Calculated properties

rhombohedral La2GeS in R-3m, (10-14) facet; DFT-r2SCAN; r2SCAN energy change on adsorption of H2 without dissociation -0.14 eV